Calculated properties

At the CCSD(T)//ωB97X-D3(BJ) level, the gas-phase dissociative ionization e⁻ + HCOOMe → O2CH⁺ (rearranged) + CH3 + 2 e⁻ (parent molecule: methyl formate) shows a thermodynamic threshold energy at 0 K of 11.32 eV.
According to B2GP-PLYP-D3(BJ)//ωB97X-D3(BJ), the gas-phase dissociative ionization e⁻ + GeMeCl → GeMe⁺ + Cl + 2 e⁻ (remark: not checked against measurements) has a thermodynamic threshold energy at 0 K of 11.09 eV.
According to B2GP-PLYP-D3(BJ)//ωB97X-D3(BJ), the gas-phase dissociative ionization e⁻ + Ta(OMe)2 → Ta(OMe)⁺ + OCH3 + 2 e⁻ (remark: not checked against measurements; a ground state's spin is unsure) has a thermodynamic threshold energy at 0 K of 12.11 eV.
At the r²SCAN-D4//ωB97X-D3(BJ) level, the gas-phase dissociative ionization e⁻ + Ta(NtBu)(NEt2) → Ta(NEt2) + NtBu⁺ (rearranged) + 2 e⁻ (remark: not checked against measurements) shows a thermodynamic threshold energy at 0 K of 11.71 eV.
According to PBE0-D3(BJ)//ωB97X-D3(BJ), the gas-phase dissociative electron attachment e⁻ + NI2 → NI⁻ (as loosely held pieces) + I (remark: not checked against measurements) has a thermodynamic threshold energy at 0 K of -0.02 eV.
According to r²SCAN-D4//ωB97X-D3(BJ), the dissociative attachment process e + MoH2F2 → H + MoHF2⁻ in the gas phase (remark: not checked against measurements; a ground state's spin is unsure) has a thermodynamic threshold energy at 0 K of 1.35 eV.
At the r²SCAN-D4//ωB97X-D3(BJ) level, the dissociative attachment process e + WSF → F + WS⁻ in the gas phase (remark: not checked against measurements; includes a large, rough spin-orbit shift; a ground state's spin is unsure) shows a thermodynamic threshold energy at 0 K of 4.75 eV.
According to B2GP-PLYP-D3(BJ)//ωB97X-D3(BJ), the gas-phase dissociative electron attachment e⁻ + SiMe(CF3) → Si(CF3) + CH3⁻ (remark: not checked against measurements) has a thermodynamic threshold energy at 0 K of 3.24 eV.
At the B2GP-PLYP-D3(BJ)//ωB97X-D3(BJ) level, dissociative ionization of gaseous MoCl by electron impact to form Mo⁺ + Cl + 2 e⁻ (remark: not checked against measurements) shows a thermodynamic threshold energy at 0 K of 10.81 eV.
At the B2GP-PLYP-D3(BJ)//ωB97X-D3(BJ) level, the gas-phase dissociative electron attachment e⁻ + MoCl3(NEtMe) → MoCl3⁻ + NEtMe (remark: not checked against measurements) shows a thermodynamic threshold energy at 0 K of 0.73 eV.
At the r²SCAN-D4//ωB97X-D3(BJ) level, the gas-phase ion-pair formation e⁻ + HfCp2(OMe)2 → HfCp(OMe)2⁺ + Cp⁻ + e⁻ (remark: not checked against measurements) shows a thermodynamic threshold energy at 0 K of 7.48 eV.
At the PBE0-D3(BJ)//ωB97X-D3(BJ) level, the gas-phase dissociative ionization e⁻ + ZnEt(SH) → ZnEt + SH⁺ + 2 e⁻ (remark: not checked against measurements) shows a thermodynamic threshold energy at 0 K of 13.95 eV.
According to CCSD(T)//ωB97X-D3(BJ), dissociative electron attachment to gas-phase WHF yielding F⁻ and WH (remark: not checked against measurements) has a thermodynamic threshold energy at 0 K of 2.25 eV.
At the CCSD(T)//ωB97X-D3(BJ) level, the gas-phase dissociative ionization e⁻ + BCl2(O2CH) → BCl(O2CH) + Cl⁺ + 2 e⁻ (remark: not checked against measurements) shows a thermodynamic threshold energy at 0 K of 17.27 eV.
According to B2GP-PLYP-D3(BJ)//ωB97X-D3(BJ), dissociative electron attachment to gas-phase PtCl2(CO) yielding Cl⁻ and PtCl(CO) (remark: not checked against measurements) has a thermodynamic threshold energy at 0 K of -0.97 eV.
At the B2GP-PLYP-D3(BJ)//ωB97X-D3(BJ) level, the gas-phase dissociative electron attachment e⁻ + GeFBr2 → GeBr2 + F⁻ (remark: not checked against measurements) shows a thermodynamic threshold energy at 0 K of -0.10 eV.
According to ωB97M-V//ωB97X-D3(BJ), the gas-phase dissociative ionization e⁻ + TaF4(NH2) → TaF4 + NH2⁺ + 2 e⁻ (remark: not checked against measurements) has a thermodynamic threshold energy at 0 K of 15.32 eV.
According to r²SCAN-D4//ωB97X-D3(BJ), the gas-phase dissociative ionization e⁻ + HfCl3(NMe2) → HfCl2(NMe2)⁺ + Cl + 2 e⁻ (remark: not checked against measurements) has a thermodynamic threshold energy at 0 K of 12.12 eV.
At the CCSD(T)//ωB97X-D3(BJ) level, the gas-phase dissociative ionization e⁻ + SnMeCl3 → SnCl3⁺ + CH3 + 2 e⁻ (remark: not checked against measurements) shows a thermodynamic threshold energy at 0 K of 11.60 eV.
According to B2GP-PLYP-D3(BJ)//ωB97X-D3(BJ), the gas-phase dissociative electron attachment e⁻ + SiH(OEt)3 → SiH(OEt)2 + OEt⁻ (remark: not checked against measurements) has a thermodynamic threshold energy at 0 K of 3.59 eV.
At the ωB97M-V//ωB97X-D3(BJ) level, the gas-phase dissociative ionization e⁻ + SnMe2Cl2 → SnMeCl2⁺ + CH3 + 2 e⁻ (remark: not checked against measurements) shows a thermodynamic threshold energy at 0 K of 10.70 eV.
According to r²SCAN-D4//ωB97X-D3(BJ), the gas-phase dissociative electron attachment e⁻ + TeF4 → TeF3 + F⁻ (remark: not checked against measurements) has a thermodynamic threshold energy at 0 K of 1.09 eV.
According to ωB97M-V//ωB97X-D3(BJ), the gas-phase dissociative ionization e⁻ + PdCl2(PMe3) → PdCl2⁺ + PMe3 + 2 e⁻ (remark: not checked against measurements) has a thermodynamic threshold energy at 0 K of 13.66 eV.
According to ωB97M-V//ωB97X-D3(BJ), the gas-phase dissociative ionization e⁻ + ZrMeCl3 → ZrCl3 + CH3⁺ + 2 e⁻ (remark: not checked against measurements) has a thermodynamic threshold energy at 0 K of 12.73 eV.
According to PBE0-D3(BJ)//ωB97X-D3(BJ), the gas-phase dissociative ionization e⁻ + CHF2CF2 → CHF2 + CF2⁺ + 2 e⁻ (parent molecule: 1,1,2,2-tetrafluoroethyl radical) (remark: not checked against measurements) has a thermodynamic threshold energy at 0 K of 13.63 eV.
At the ωB97M-V//ωB97X-D3(BJ) level, the gas-phase ion-pair formation e⁻ + Ru(CO)4(NCMe) → Ru(CO)4⁻ + MeCN⁺ + e⁻ (NCMe: acetonitrile) (remark: not checked against measurements) shows a thermodynamic threshold energy at 0 K of 10.99 eV.
At the CCSD(T)//ωB97X-D3(BJ) level, the gas-phase dissociative electron attachment e⁻ + MoS3 → MoS2 + S⁻ (remark: not checked against measurements; some of this molecule's thresholds have a large triples correction) shows a thermodynamic threshold energy at 0 K of 2.30 eV.
At the CCSD(T)//ωB97X-D3(BJ) level, the gas-phase ion-pair formation e⁻ + MoCl2I → MoCl2⁺ + I⁻ + e⁻ (remark: not checked against measurements) shows a thermodynamic threshold energy at 0 K of 8.29 eV.
At the r²SCAN-D4//ωB97X-D3(BJ) level, the gas-phase EI fragmentation NbF5(C2H4) + e⁻ → [NbF4(C2H4)]⁺ + F + 2e⁻ (remark: not checked against measurements) shows a thermodynamic threshold energy at 0 K of 12.84 eV.
According to ωB97M-V//ωB97X-D3(BJ), electron-impact cracking of W(CO)4(OH2) gas to W(CO)4⁺ + H2O + 2e⁻ (remark: not checked against measurements; far from the other functionals) has a thermodynamic threshold energy at 0 K of 8.99 eV.
At the B2GP-PLYP-D3(BJ)//ωB97X-D3(BJ) level, the gas-phase DEA channel CHF2CH2 + e⁻ → CHF2⁻ + CH2 (parent molecule: 2,2-difluoroethyl radical) (remark: not checked against measurements) shows a thermodynamic threshold energy at 0 K of 3.71 eV.
According to CCSD(T)//ωB97X-D3(BJ), the gas-phase dissociative ionization e⁻ + O3 → O2 + O⁺ + 2 e⁻ (parent molecule: ozone) has a thermodynamic threshold energy at 0 K of 14.20 eV.